{"compound": "regular-density glassy SiO2 (structure created by bond switching)", "system": "reaction Si-O + HCl → Si-Cl + H-O of one molecule with one Si-O bond, one representative site, d(Si–O) = 1.62 Å, ∠Si–O–Si = 156°, attacked Si bound to 4 O, leaving O to 2 Si", "method": "r2SCAN+rVV10", "remark": "barely checked against measurements; the glass is a bond-switching model; probably about 0.2 eV too low, to judge by coupled cluster on molecules; the attacked bond doesn't fully break", "transition-state energy (relative to the free gas and the empty glass) [eV]": 1.70, "activation barrier (from the molecule's lowest state beside the bond) [eV]": 2.12}